Calculated properties

SrCaCr2O4 [I4/mmm]; PBE+U (remark: not the ground state); magnetization M 1.0 μB/atom